{"formula": "monoclinic CdMnSe2", "sg": "Cm, #8", "case": "uniaxial [001] strain of +0.75%", "xc": "r2SCAN", "remark": "doubtful", "directional harmonic mean hole mass ⟨1/mh*⟩⁻¹ [m₀]": 0.452}
{"formula": "MgZnSn2O6", "sg": "Pm", "case": "+1.5% uniaxial strain along [010], other dimensions held", "xc": "vdW-DF", "remark": "doubtful", "directional harmonic mean hole mass ⟨1/mh*⟩⁻¹ [m₀]": 0.930}
{"formula": "tetragonal Ge5SiN8", "sg": "I-4, #82", "case": "under biaxial strain of +2.4% in the (001) plane", "xc": "PBEsol", "remark": "doubtful", "directional harmonic mean hole mass ⟨1/mh*⟩⁻¹ [m₀]": 1.473}
{"formula": "InSe", "case": "sheet, uniaxially strained by +4% along a shortest lattice vector, transverse dimensions unchanged", "xc": "PBEsol", "directional harmonic mean hole mass ⟨1/mh*⟩⁻¹ [m₀]": 0.673, "ΔE vs. the undeformed cell [meV atom⁻¹]": 6.773, "uniaxial stress as force per unit width (positive for tension) [N/m]": 1.074}